Computed values

amorphous W₆₅O₃₅ (a-W₆₅O₃₅), melt-quenched, atoms at rest by r2SCAN + Kubo-Greenwood on PBEsol geometries (remark: this method missed its lab check on glasses; its elements have begun to separate, so it may depend on the cell's size; not fully relaxed; a learned potential made the glass) => ρ_res 257 uOhm cm
cubic AlIr (Pm3̄m), randomly placed Cu atoms on Al sites, 6.1 per 100 lattice sites, or 12% of the Al sites, atoms at rest, averaged over directions by r2SCAN + Kubo-Greenwood on PBEsol geometries (remark: not checked against measurements; the extrapolation to zero broadening is over 20% unsure; spin-orbit coupling, which is left out, would probably raise it) => ρ0 42.0 uOhm cm, concentration-normalised residual resistivity of the defects 6.8 μΩ cm per % of sites
cubic trimolybdenum silicide (Pm3̄n), randomly placed Si atoms on Mo sites, 3.1 per 100 lattice sites, or 4% of the Mo sites, atoms at rest, averaged over directions by PBEsol + Kubo-Greenwood (remark: not checked against measurements) => ρ0 44.8 uOhm cm, concentration-normalised residual resistivity of the defects 14 μΩ cm per % of sites
HfN (Fm-3m), randomly placed S atoms on N sites, 2.9 per 100 lattice sites, or 6% of the N sites, atoms at rest, averaged over directions by PBEsol + Kubo-Greenwood (remark: not checked against measurements) => ρ0 8.8 uOhm cm, concentration-normalised residual resistivity of the defects 3.1 μΩ cm per % of sites